orthorhombic CuZnO₂ in Pna2₁ by a test of r²SCAN+U's magnetic order (no splitting calculated) (remark: not an altermagnet) -> HSE06 mean altermagnetic band splitting 0.000 eV
tetragonal Ba₄Mn₂ScSbO₁₀F in I4₁md by DFT-HSE06 -> HSE06 mean altermagnetic band splitting 0.318 eV
monoclinic Ca₂MnRuO₆ in P2₁/c by a test of r²SCAN's magnetic order (no splitting calculated) (remark: not an altermagnet) -> HSE06 mean altermagnetic band splitting 0.000 eV
monoclinic copper germanate (CuGeO₃) in Cc by a test of r²SCAN+U's magnetic order (no splitting calculated) (remark: not an altermagnet) -> HSE06 mean altermagnetic band splitting 0.000 eV
monoclinic SrFeVO₅ in C2/c by DFT-HSE06 -> HSE06 mean altermagnetic band splitting 0.033 eV
orthorhombic cobalt oxyfluoride (CoOF) in Pmn2₁ by a study of an altermagnet's splitting in HSE06 (with r²SCAN's k-mesh correction) (remark: from a coarse k-mesh) -> HSE06 mean altermagnetic band splitting 0.066 eV
orthorhombic PbCuO₂ in Imma by DFT-HSE06 -> HSE06 mean altermagnetic band splitting 0.049 eV
monoclinic MgCr₃S₄ in C2/c by a study of an altermagnet's splitting in HSE06 (with r²SCAN's k-mesh correction) (remark: from a coarse k-mesh) -> HSE06 mean altermagnetic band splitting 0.067 eV
monoclinic Co₃MnF₁₂ in C2/c by a study of an altermagnet's splitting in HSE06 (with r²SCAN's k-mesh correction) (remark: from a coarse k-mesh) -> HSE06 mean altermagnetic band splitting 0.005 eV
monoclinic Cu₅V₂O₁₀ in P2₁/c by a test of r²SCAN+U's magnetic order (no splitting calculated) (remark: not an altermagnet) -> HSE06 mean altermagnetic band splitting 0.000 eV
rhombohedral InCmO₃ in R3c by DFT-HSE06 -> HSE06 mean altermagnetic band splitting 0.028 eV
tetragonal Li₂V₃O₅ in P4₂/m by a study of an altermagnet's splitting in HSE06 (with r²SCAN+U's k-mesh correction) (remark: from a coarse k-mesh) -> HSE06 mean altermagnetic band splitting 0.171 eV
Li6Mn2O5F3 in Cc by DFT-HSE06 -> HSE06 mean altermagnetic band splitting 0.469 eV
tetragonal lithium nickel oxide (LiNiO₂) in I4₁/a by DFT-HSE06 -> HSE06 mean altermagnetic band splitting 0.075 eV
monoclinic CoIBr in Cc by a study of an altermagnet's splitting in HSE06 (with r²SCAN+U's k-mesh correction) (remark: from a coarse k-mesh) -> HSE06 mean altermagnetic band splitting 0.066 eV
rhombohedral lanthanum titanium trioxide (LaTiO₃) in R3̄c by DFT-HSE06 -> HSE06 mean altermagnetic band splitting 0.003 eV
NaRuSiO5 in C2/c by a test of r²SCAN's magnetic order (no splitting calculated) -> HSE06 mean altermagnetic band splitting 0.000 eV
orthorhombic Gd₂ZrO₅ in Cmcm by a test of r²SCAN's magnetic order (no splitting calculated) (remark: not an altermagnet) -> HSE06 mean altermagnetic band splitting 0.000 eV
tetragonal V₃O₄ in I4₁md by DFT-HSE06 -> HSE06 mean altermagnetic band splitting 0.086 eV
Mn2TiO6 in P42/mnm by a test of r²SCAN+U's magnetic order (no splitting calculated) (remark: not an altermagnet) -> HSE06 mean altermagnetic band splitting 0.000 eV
monoclinic YMn₂GaZr₂N₆ in Cm by DFT-HSE06 -> HSE06 mean altermagnetic band splitting 0.049 eV
monoclinic Ba₂Sm₂MnFe₂ScO₁₁ in P2₁ by a study of an altermagnet's splitting in HSE06 (with r²SCAN's k-mesh correction) (remark: from a coarse k-mesh) -> HSE06 mean altermagnetic band splitting 0.005 eV
gamma-manganese oxyhydroxide in P2₁/c by a test of r²SCAN+U's magnetic order (no splitting calculated) -> HSE06 mean altermagnetic band splitting 0.000 eV
LiMnMoO4F in C2/c by DFT-HSE06 -> HSE06 mean altermagnetic band splitting 0.110 eV